Calculated properties

crystal & system & theory & remark & result \\
\hline
amorphous In-Ga-Zn-O (In:Ga:Zn = 10:1:1) & O atom (bonded to 2 In and 1 Ga; 3.53 Å from the defect) at interstitial H (charge -1; as a hydroxyl; nearest metals Zn at 2.5 Å, In at 2.6 Å, In at 2.6 Å, In at 3.0 Å and In at 3.3 Å) & HSE06 on r²SCAN geometries & such values missed their lab check; a learned potential made the glass; it may ionize in a larger cell; metals trap two of the electrons, and in HSE06 such forms are almost never as stable as charge +1 & quadrupole coupling C_Q of ¹⁷O 4.97 MHz \\
non-crystalline In$_2$O$_3$ & O atom (bonded to 3 In; 3.89 Å from the defect) at an O vacancy holding two H (charge +2; as one H on metal and a hydroxyl; the missing O was bonded to 4 In; nearest metals In at 2.1 Å, In at 2.5 Å, In at 2.8 Å, In at 2.9 Å and In at 3.5 Å) & LAK on r²SCAN geometries & such values missed their lab check; a learned potential made the glass & quadrupole coupling C_Q of ¹⁷O 3.81 MHz \\
amorphous In-Ga-O with In:Ga = 1:1 & O atom (bonded to 2 In and 1 Ga; 3.79 Å from the defect) at interstitial H (charge -1; as a hydroxyl; nearest metals In at 2.7 Å, In at 2.7 Å, Ga at 2.9 Å, In at 3.0 Å and In at 3.0 Å) & HSE06 on r²SCAN geometries & such values missed their lab check; a learned potential made the glass; metals trap two of the electrons, and in HSE06 such forms are almost never as stable as charge +1 & quadrupole coupling C_Q of ¹⁷O 4.15 MHz \\
amorphous InGaZnO$_4$ with a low mass density of 4.75 g cm⁻³ & O atom (bonded to 1 In, 1 Ga and 1 Zn; 3.95 Å from the defect) at an O vacancy (charge +2; the missing O was bonded to 3 In; nearest metals In at 2.4 Å, In at 2.6 Å, In at 2.9 Å, Zn at 3.1 Å and In at 4.0 Å) & r2SCAN & such values missed their lab check; a learned potential made the glass & quadrupole coupling C_Q of ¹⁷O 5.88 MHz; field-gradient asymmetry η 0.77 \\
amorphous In-Ga oxide (In:Ga = 2:1) & O atom (bonded to 1 In and 3 Ga; 3.50 Å from the defect) at interstitial H (charge -1; as a hydroxyl; nearest metals Ga at 2.4 Å, In at 2.6 Å, In at 2.6 Å, Ga at 2.8 Å and In at 2.9 Å) & r2SCAN & such values missed their lab check; a learned potential made the glass; metals trap two of the electrons, and in HSE06 such forms are almost never as stable as charge +1; the sign means little, as η is near 1 & quadrupole coupling C_Q of ¹⁷O -1.89 MHz; field-gradient asymmetry η 0.93 \\
amorphous In-Zn-O with In:Zn = 1:3 & O atom (bonded to 2 In and 2 Zn; 3.39 Å from the defect) at an O vacancy holding one H (charge -1; as H on metal; the missing O was bonded to 1 In and 3 Zn; nearest metals Zn at 1.5 Å, Zn at 2.0 Å, Zn at 2.1 Å, In at 2.1 Å and In at 3.5 Å) & r2SCAN & such values missed their lab check; a learned potential made the glass; it may ionize in a larger cell; metals trap two of the electrons, and in HSE06 such forms are almost never as stable as charge +1 & quadrupole coupling C_Q of ¹⁷O -2.22 MHz; field-gradient asymmetry η 0.82 \\
amorphous In-Ga-O with In:Ga = 3:1 & O atom (bonded to 4 In; 2.92 Å from the defect) (the higher in coupling of 2 such) at an O vacancy holding two H (charge +2; as one H on metal and a hydroxyl; the missing O was bonded to 3 In; nearest metals In at 1.8 Å, In at 2.2 Å, In at 2.3 Å, In at 3.7 Å and In at 3.7 Å) & HSE06 on r²SCAN geometries & such values missed their lab check; a learned potential made the glass & quadrupole coupling C_Q of ¹⁷O 3.66 MHz \\
amorphous Ga-Zn oxide (Ga:Zn = 1:5) & O atom (bonded to 1 Ga and 2 Zn; 3.60 Å from the defect) at interstitial H (charge +1; as a hydroxyl; nearest metals Zn at 2.4 Å, Zn at 2.4 Å, Zn at 2.6 Å, Zn at 2.8 Å and Zn at 2.8 Å) & HSE06 on r²SCAN geometries & such values missed their lab check; a learned potential made the glass; includes a lasting rearrangement of the glass & quadrupole coupling C_Q of ¹⁷O 4.35 MHz \\
amorphous In-Ga-Zn-O (In:Ga:Zn = 4:1:1) & O atom (bonded to 2 In and 2 Zn; 2.97 Å from the defect) at an O vacancy (charge +2; the missing O was bonded to 3 In and 1 Ga; nearest metals Ga at 2.1 Å, In at 2.5 Å, In at 2.5 Å, In at 2.6 Å and Zn at 2.8 Å) & HSE06 on r²SCAN geometries & such values missed their lab check; a learned potential made the glass; the sign means little, as η is near 1 & quadrupole coupling C_Q of ¹⁷O 1.51 MHz \\
amorphous In-Ga-Zn-O (In:Ga:Zn = 1:2:1) & O atom (bonded to 2 In and 1 Ga; 3.68 Å from the defect) at an O vacancy holding two H (charge +2; as one H on metal and a hydroxyl; the missing O was bonded to 1 Ga and 3 Zn; nearest metals Zn at 1.8 Å, Zn at 1.9 Å, Zn at 2.1 Å, Ga at 2.4 Å and In at 3.4 Å) & r2SCAN & such values missed their lab check; a learned potential made the glass & quadrupole coupling C_Q of ¹⁷O 5.96 MHz; field-gradient asymmetry η 0.56 \\
amorphous In-Ga-Zn-O (In:Ga:Zn = 4:2:3) & O atom (neighbours Ga at 1.87 Å (which has 4 O), Ga at 1.90 Å (4 O), Zn at 2.10 Å (4 O), In at 2.38 Å (5 O); 2.35 Å from the defect) at interstitial H (charge -1; as H on metal; nearest metals In at 1.9 Å, In at 1.9 Å, Ga at 2.8 Å, Ga at 2.9 Å and In at 3.2 Å) & HSE06 on r²SCAN geometries & such values missed their lab check; a learned potential made the glass; usually not the lowest form at this charge & quadrupole coupling C_Q of ¹⁷O -4.25 MHz; field-gradient asymmetry η 0.69 \\
amorphous Ga-Zn-O with Ga:Zn = 2:1 & O atom (bonded to 3 Ga; 3.30 Å from the defect) at an O vacancy holding one H (charge +1; as H on metal; the missing O was bonded to 3 Ga; nearest metals Ga at 1.8 Å, Ga at 2.0 Å, Ga at 2.3 Å, Zn at 3.2 Å and Ga at 3.3 Å) & LAK on r²SCAN geometries & such values missed their lab check; a learned potential made the glass & quadrupole coupling C_Q of ¹⁷O 4.16 MHz \\
amorphous In-Ga-Zn-O (In:Ga:Zn = 3:1:2) & O atom (bonded to 1 In, 2 Ga and 1 Zn at 1.88 to 2.35 Å), non-defective cell, melt-quench realization 4 & r²SCAN with semicore states & such values missed their lab check; a learned potential made the glass & quadrupole coupling C_Q of ¹⁷O 2.48 MHz \\
amorphous In-Ga-Zn-O (In:Ga:Zn = 1:4:1) & O atom (bonded to 3 Ga; 3.21 Å from the defect) at interstitial H (charge -1; as H on metal; nearest metals Ga at 1.6 Å, Ga at 2.2 Å, Ga at 3.2 Å, Ga at 3.3 Å and In at 3.4 Å) & r2SCAN & such values missed their lab check; a learned potential made the glass; usually not the lowest form at this charge; includes a lasting rearrangement of the glass & quadrupole coupling C_Q of ¹⁷O 5.42 MHz; field-gradient asymmetry η 0.29 \\
amorphous In-Ga-Zn oxide (In:Ga:Zn = 2:2:1) & O atom (bonded to 2 In and 2 Zn; 2.95 Å from the defect) at interstitial H (charge +1; as a hydroxyl; nearest metals Zn at 2.5 Å, Zn at 2.6 Å, Ga at 2.7 Å, In at 2.7 Å and In at 2.9 Å) & LAK on r²SCAN geometries & such values missed their lab check; a learned potential made the glass & quadrupole coupling C_Q of ¹⁷O -2.86 MHz \\
amorphous In-Ga-Zn-O (In:Ga:Zn = 1:1:4) & O atom (neighbours Ga at 1.88 Å (which has 3 O), Zn at 1.95 Å (4 O), Zn at 2.01 Å (4 O), In at 2.39 Å (5 O); 2.67 Å from the defect) at an O vacancy holding one H (charge -1; as H on metal; the missing O was bonded to 1 In, 1 Ga and 1 Zn; nearest metals Ga at 2.0 Å, In at 2.1 Å, Zn at 2.4 Å, In at 3.2 Å and Zn at 3.5 Å) & LAK on r²SCAN geometries & such values missed their lab check; a learned potential made the glass; it may ionize in a larger cell; metals trap two of the electrons, and in HSE06 such forms are almost never as stable as charge +1 & quadrupole coupling C_Q of ¹⁷O -2.19 MHz; field-gradient asymmetry η 0.21 \\